SiO2 on Si0.75Ge0.25(001) strained to Si, Si dangling bond (backed by two Si and one Ge, a centre of the Pb family) with added Cl near the interface, 0.9 Å into the Si0.75Ge0.25 from interface 1; HISS (remark: one site in one model; the site was built around H, so may be tight; a lower structure may be missing; not checked against measurements); binding energy with respect to atomic Cl (positive = exothermic binding), q = 0 → 0: 3.87 eV; energy cost of removing the bound Cl as a free atom with the Fermi energy at the valence band edge E_v of Si₀.₇₅Ge₀.₂₅: 3.87 eV; E_b vs. free Cl atom (E_F = E_v + E_g/2 in Si₀.₇₅Ge₀.₂₅, > 0 if bound): 3.87 eV; E_b vs. free Cl atom (E_F = E_c of Si₀.₇₅Ge₀.₂₅, > 0 if bound): 3.58 eV
Na₂Si₂O₅ (amorphous), one H2 molecule, most favorable site in one cell, center to nearest glass atom 2.32 Å before insertion, shortest contact after insertion 2.33 Å for H–O; rev-vdW-DF2 on r2SCAN+rVV10 geometries (remark: not checked against measurements; a learned potential made the glass); dissolution energy (referenced to the free gas, negative if favorable): -0.10 eV
aqueous ScCl₂(H₂O)-OSc(OH)₂(H₂O) + HF + H₃O⁺ reaction (Sc–O cleavage, Sc₂O₃ cluster model), alternative to the lowest reaction path found, bond from metal to entering group formed first, 3 extra explicit waters, c(etchant) = 1 mol/L, etchant fragments already together; PBE0-D3(BJ)/SMD//B3LYP-D4 (remark: this method missed its lab check; the metal has fewer neighbors than in many solids, so may react far more easily than its film; the metal may hold too few waters; ωB97M-V's barriers on metals are below measured ones; forms with a further bridge, which can be much lower, were left out); overall free-energy barrier ΔG‡ (25 °C, largest climb from the reactants or any earlier minimum): 49.7 kJ/mol
β-trisilicon tetranitride (space group #176), pair made of a Ge-for-Si substitution and a Ge-for-Si substitution, N↑ − N↓ equivalent to 0 μB at q = 0 and 1 μB at q = -1; HISS (remark: one charge is never the lowest (negative U); the pair isn't bound at some charges); ΔQ (0/-1): 2.67 amu^½ Å; ΔR_max between charge states 0 and -1: 0.25 angstrom
hexagonal lanthanum sesquioxide (space group #164), pair made of a Hf-for-La substitution and the H interstitial, charge 0, at a 4-fold site of O, Cs symmetry, local vibrational mode: the 3rd highest of 5; r2SCAN meta-GGA; fractional contribution of the defect's hydrogen atom to the kinetic energy of the mode: 0.90; mode kinetic energy fraction on O at 2.54 Å from the defect H atom (higher value of 2 such neighbors): 0.02; proportion of the vibrational mode's kinetic energy carried by an O neighbour 2.54 Å away from the H of the defect (lesser share of 2 such neighbours): 0.02; polar angle θ of the displacement relative to c (defect H): 9 °
ruthenium monoaluminide (space group #221), I interstitial, preferred site, I from HI with H₂ evolution; r2SCAN+rVV10 on rescaled r2SCAN geometries (remark: not checked against measurements; the lowest interstitial has a host atom off its site, which may take a high barrier to reach; the small cell strains the interstitial, raising its energy); E_sol (no ZPE): 8.22 eV; solution energy E_sol with r²SCAN ZPE: 8.25 eV
Mo/o-Hf₀.₅Zr₀.₅O₂/Mo stack in short circuit ((001)-oriented Pca2_1 film, (110)-oriented metal), 8 cation planes thick, ordered alloy, bcc Mo strained to fit the film, abrupt single-domain model, polarization counted from cubic fluorite, polarized from bottom to top, with one added H atom in the bottom electrode, one per 79 Å², neutral cell; LDA on r2SCAN+rVV10 geometries (remark: not checked against measurements); uncorrected formation energy of the extra H referenced to H₂ at 0 K: -0.34 eV
HfZrO4 (space group Pc), Y on Zr's site next to Y on Zr's site, polar orthorhombic phase, Hf and Zr in alternate (001) planes, charge 0; r2SCAN meta-GGA; O Bader charge (mean of 2 atoms, 3.1 Å from defect centre): -1.35 e; Bader partial charge q on one oxygen atom lying 3.3 Å from the defect center: -1.30 e; Bader partial charge q on one oxygen atom lying 3.7 Å from the defect center: -1.34 e; Bader partial charge q on one oxygen atom lying 3.9 Å from the defect center: -1.35 e; O Bader charge (mean of 3 atoms, 4.0 Å from defect centre): -1.35 e; Bader partial charge q on one oxygen atom lying 4.2 Å from the defect center: -0.72 e
Si(100)-(2×1):H with one H per dimer atom, etch step (*Si)2(*SiH)Si• + CHF3(g) → (*Si)2(*SiH)SiF + CHF2(g) (the dangling bond taking F from CHF3), 1.18 nm² supercell; r2SCAN+rVV10 (remark: its k-points omit Γ, so the gap may be too wide); bottom of the slab's unoccupied states relative to vacuum at the end of the step, with any evolved gas removed: -3.79 eV
hydroxyl-covered monoclinic HfO₂(001) with 7.6 bridged OH groups per nm², band of the bend of OH bonded to two Hf (mixed with the antisymmetric Hf-O stretch of O bonded to three Hf; the 4th highest in wavenumber of 4 such; one mode per cell) at the reacting site before the step O-H* + (O)2HfCl2* → (O)3HfCl* + HCl (earlier: HfCl4 binds at O-H and loses Cl as HCl, then the grafted group loses Cl as HCl to another O-H; one surface proton had also moved), 1.1 nm² supercell; r2SCAN+rVV10 (remark: less sure, as it couples to atoms that were held); contribution of the assigned motion to the band: 54 %
unfunctionalized RuO₂(110), ordered monolayer of the carboxylic acid C9H18O2 (R-COOH → RCOO* + H*, R = octyl, H* on a surface anion), coverage 5.1 molecules nm⁻², 2 per surface cell; BEEF-vdW on rev-vdW-DF2 geometries (remark: this kind of calculation missed its lab check; r2SCAN+rVV10's magnetism here may be an artefact; such changes were mostly too negative; not every molecule is bonded to the surface; protons moved, so the layer isn't quite the equation's product; without spin, though the layer may be magnetic); work function change upon coating: -1.19 eV
amorphous indium gallium zinc oxide with an atomic ratio of In:Ga:Zn = 1:2:1, In atom (bonded to 6 O; to 5 O without the defect; 3.86 Å from the defect) at interstitial H (charge -1; as a hydroxyl; nearest metals Ga at 2.4 Å, Ga at 2.5 Å, In at 3.1 Å, Ga at 3.3 Å and Ga at 3.3 Å); LAK on r2SCAN geometries (remark: such values missed their lab check, which had only other elements; a learned potential made the glass; metals trap two of the electrons, and in HSE06 such forms are almost never as stable as charge +1; includes a lasting rearrangement of the glass); ¹¹⁵In quadrupolar coupling constant C_Q: -164 MHz
bare Ta(110) slab, Cl atom (bonded to 3 Ta of the surface; one of 2 alike) of the adsorbed product of the step SiH2Cl* → SiH2* + Cl* (earlier: SiH2Cl2 dissociates at its bond to Cl), θ = 0.81 nm⁻²; r2SCAN ΔSCF on r2SCAN+rVV10 geometries (remark: not checked against measurements; the product may have lower forms); Cl 2p3/2 binding energy shift relative to Cl bonded to Si in gas-phase SiH₂Cl₂ (work function of the adsorbate-free surface added): -1.85 eV; Cl 2p3/2 BE shift, initial-state part (adsorbate-free surface WF added, reference: Cl bonded to Si in gas-phase SiH₂Cl₂): 1.47 eV; electronic relaxation part of the work-function-corrected chlorine 2p3/2 XPS shift vs. Cl attached to Si in SiH₂Cl₂ vapour (Φ of the adsorbate-free surface added): -3.32 eV
Al₂Sc (space group #227), pair made of the O interstitial and a vacant Al site; LAK + defect scattering theory (remark: not checked against measurements); dρ_0/dc (c → 0): 35.2 μΩ cm per at.%
gaseous Mo(NtBu)F2, name: (tert-butylimido)difluoromolybdenum; G0W0@ωB97X-D3(BJ)//ωB97X-D3(BJ) (remark: not checked against measurements); vertical ionization energy from occupied level 19 (counted from the HOMO, degenerate levels as one): 15.8 eV; vertical ionization energy from occupied level 20 (counted from the HOMO, degenerate levels as one): 16.3 eV; vertical ionization energy from occupied level 21 (counted from the HOMO, degenerate levels as one): 18.4 eV; vertical ionization energy from occupied level 22 (counted from the HOMO, degenerate levels as one): 22.9 eV; vertical ionization energy from occupied level 23 (counted from the HOMO, degenerate levels as one): 23.6 eV; vertical ionization energy from occupied level 24 (counted from the HOMO, degenerate levels as one): 27.4 eV
bare TiN(100), one impact of a neutral 25 eV Kr atom, incident along the normal, aimed at a point 0.1 Å from the highest Ti atom, on a line that passes 0.10 Å from Ti 0.2 Å below the top and 0.10 Å from N 2.2 Å below the top, slab at 0 K, depths below the host's highest atom, negative above it; r2SCAN molecular dynamics (remark: one trajectory, not a mean); kinetic energy (KE) of the substrate atoms at a simulation time of 77.2 fs: 7.18 eV; kinetic energy (KE) of the substrate atoms at a simulation time of 110.7 fs: 9.41 eV; kinetic energy (KE) of the substrate atoms at a simulation time of 131.1 fs: 7.33 eV; kinetic energy (KE) of the substrate atoms at a simulation time of 148 fs: 8.87 eV; kinetic energy (KE) of the substrate atoms at a simulation time of 185.3 fs: 6.15 eV; kinetic energy (KE) of the substrate atoms at a simulation time of 202.2 fs: 6.02 eV
bare Mo(110) slab, Cl atom (bonded to Si, and to Mo of the surface; one of 2 alike) of intact adsorbed SiCl2, θ = 0.89 nm⁻²; r2SCAN ΔSCF on r2SCAN+rVV10 geometries (remark: its lab check passed, but had no case like this; at best metastable, as a reacted form is lower); BE(Cl 2p3/2) relative to the Fermi edge with single-line experimental calibration: 198.92 eV
initially clean GaN(101̄0) after adsorption of 6.1 H atoms per nm², surface unit cell of 0.99 nm²; r2SCAN+rVV10; number of cleaved back bonds in the supercell: 0
gaseous RuCl(CO), name: carbonylchlororuthenium; G0W0@ωB97X-D3(BJ)//ωB97X-D3(BJ) (remark: not checked against measurements; a ground state's spin is unsure); vertical ionization energy from occupied level 1 (counted from the HOMO, degenerate levels as one): 9.3 eV; vertical ionization energy from occupied level 2 (counted from the HOMO, degenerate levels as one): 9.8 eV; vertical ionization energy from occupied level 3 (counted from the HOMO, degenerate levels as one): 9.9 eV; vertical ionization energy from occupied level 4 (counted from the HOMO, degenerate levels as one): 11.2 eV; vertical ionization energy from occupied level 5 (counted from the HOMO, degenerate levels as one): 11.4 eV; vertical ionization energy from occupied level 6 (counted from the HOMO, degenerate levels as one): 11.8 eV
TiAl (space group P4/mmm), He trapped at a vacancy of Ti; r2SCAN meta-GGA (remark: not checked against measurements; run without spin, though r2SCAN would give the crystal moments); log10 of the vacancy-to-host-atom ratio at which half of the helium is trapped at 100 °C: -33.6; log10 of the vacancy-to-host-atom ratio at which half of the helium is trapped at 400 °C: -18.7; log10 of the vacancy-to-host-atom ratio at which half of the helium is trapped at 800 °C: -11.8
amorphous Ga-Zn oxide (Ga:Zn = 1:1), O atom (bonded to 2 Ga and 2 Zn at 1.92 to 2.35 Å), defect-free, quenched sample 5; r2SCAN meta-GGA (remark: such values missed their lab check; a learned potential made the glass); electric quadrupole coupling constant C_Q of the O-17 nucleus: -2.17 MHz; EFG asymmetry parameter η: 0.57
Si₃H₈(ads) → SiH₃SiH₂(ads) + SiH₃(ads) on Si-terminated MoSi₂(112) (tetragonal phase) precovered with 5.6×10¹⁴ I atoms/cm², 1.24 nm² surface supercell; harmonic transition-state theory on rev-vdW-DF2 (remark: this method missed its lab check on clean surfaces' barriers; the surface itself rearranges; the layer rearranges into a higher form than its reference, and a lower one may exist; the barrier may be far too high, as the path may not begin at the reactant's lowest pose; the search may have missed a lower arrangement of the layer; only an estimate, as no saddle converged); log10 of the reverse rate coefficient in s⁻¹ per surface site at 300 °C, for unit coverages of the reacting species: -8.7
the aqueous cleavage of the Si-O bond of Si(OH)2F-OH by water (helped by H3PO4), 3 further explicit waters, etchant at 1 mol/L, associative path; r2SCAN-D4/SMD//B3LYP-D4 (remark: this method missed its lab check; in ωB97M-V/SMD it lies below a neighboring minimum, so is no barrier from that side); free energy of the second transition state (2 hydrogen transfers) with respect to the isolated reactants at 25 °C: 30.8 kJ/mol
oxygen vacancy (V_O) close to the interface between amorphous Al₂O₃ and amorphous SiO₂, 0.5 Å into the amorphous SiO2 from interface 1, total charge 0, reaction: the O vacancy + H2 → 2 H on its cations; r2SCAN meta-GGA (remark: one path at one site in one model; only H's modes are counted; not checked against measurements); change in forward barrier height due to zero-point energy, for hydrogen: 0.054 eV; ZPE correction to E_a,fwd with D in place of H: 0.038 eV; zero-point correction to the reverse barrier with hydrogen: -0.097 eV; zero-point shift of the backward barrier, ²H: -0.068 eV; ZPE(final state) − ZPE(initial state), H isotope: 0.150 eV; ΔZPE of reaction for D: 0.106 eV
gas-phase reaction BBr(NH₂)₂ + NH₃ → B(NH₂)₃ + HBr; ωB97X-D3(BJ); entropy of reaction at 298 K and 1 bar: 13.0 J/(mol K); ΣZPE(products) − ΣZPE(reactants): -11.2 kJ/mol
platinum (space group #225), interstitial Br (Brᵢ) diffusion, Br₂ atmosphere at 1 bar, treated as a dilute solid solution with no compound precipitation; r2SCAN+rVV10 + harmonic transition-state theory on rescaled r2SCAN geometries and vibrations (remark: not checked against measurements; run without spin, though r2SCAN would give the crystal moments; the small cell strains the interstitial, raising its energy; the small cell strains the saddle, raising its energy); base-10 logarithm of the permeability in atoms per meter per second at 100 °C: -81.2; base-10 logarithm of the permeability in atoms per meter per second at 400 °C: -37.3; base-10 logarithm of the permeability in atoms per meter per second at 800 °C: -16.8
zincblende Si₀.₅Ge₀.₅, pair made of a P-for-Ge substitution and the O interstitial, an ordered alloy, charge 0, spin 1/2, about Cs symmetry, nucleus: Si with 4 Ge at 2.40 to 2.41 Å, 5.94 Å from the atom with the most spin, mean of 2 alike; DD-PBE0 on HSE06 geometries (remark: this charge is never the stable one; probably depends on the cell's size; sensitive to the k-mesh; the isotropic part lacks core polarization); Fermi-contact hyperfine coupling a for silicon-29: -19.5 MHz; axial component b of the ²⁹Si hyperfine tensor (A∥ = a + 2b): -0.85 MHz
trivalent silicon center (three Si-Si back bonds) plus added oxygen near the (001) Si/HfSiO₄ boundary, interface 2 (lower Si(001) face in contact with HfSiO₄), 0.6 Å into the Si; r2SCAN meta-GGA (remark: one site in one model; the site was built around H, so may be tight; a lower structure may be missing; the passivant also bonds to other atoms; includes a wider rearrangement of the stack; not checked against measurements); binding energy with respect to atomic O (positive = exothermic binding), q = -1 → -1: 6.08 eV; dissociation energy to release a free O atom with the Fermi level at the VBM of Si (positive if bound): 5.48 eV; binding energy E_b with respect to a free O atom (E_F at Si mid-gap, E_b > 0 if bound): 5.86 eV; binding energy relative to an isolated O atom with the Fermi level at the Si conduction band minimum (positive = bound): 6.08 eV
interstitial F at the coherent interface of C54 TiSi2(001) with O-terminated α-quartz SiO2(0001), one solute per 0.59 nm² of interface, 1:1 surface-cell match, rotation angle 0.1°, SiO₂ under -2.9% and -3.4% in-plane strain, a shortest, c longest; RPBE (remark: the same calculation in r2SCAN missed its lab check; an idealized interface, with no sites tried inside the SiO2; the fracture surfaces are metastable; the host has moments that may be an artifact; the conductor would break within itself first; the bare oxygen-rich face may have a lower form); effect of solute on work of separation, per solute atom, Rice-Wang (positive = cohesion-enhancing, negative = embrittling), TiSi₂-side fracture surface carrying the solute: -1.88 eV
amorphous InGaZnO4 of low density (5.24 g/cm³), O atom (bonded to 1 In and 2 Zn; 3.94 Å from the defect) at an O vacancy (charge +2; the missing O was bonded to 1 In, 1 Ga and 1 Zn; nearest metals Zn at 1.8 Å, In at 2.3 Å, Ga at 2.5 Å, Ga at 3.5 Å and In at 4.0 Å); HSE06 on r2SCAN geometries (remark: such values missed their lab check; a learned potential made the glass; includes a lasting rearrangement of the glass); electric quadrupole coupling constant C_Q of the O-17 nucleus: 5.74 MHz
the aqueous equilibrium [Au(C3H3O4)(H2O)3]²⁺ ⇌ [Au(C3H3O4)(OH)(H2O)2]⁺ + H⁺, ligand, in any protonation state: malonate; PBE0-D3(BJ)/SMD//B3LYP-D4 with 12 explicit outer waters (remark: the same calculation in ωB97M-V/SMD missed its lab check; the method's mean absolute error on like measurements is 2.2 log units; a species may have a lower form); acid dissociation exponent at 25 °C: -4.0
gas-phase insertion MoCp2Cl2 + SiF2 → Mo(SiClF2)Cp2Cl; ωB97X-D3(BJ); entropy of reaction at 298 K and 1 bar: -199.0 J/(mol K); ΣZPE(products) − ΣZPE(reactants): 9.1 kJ/mol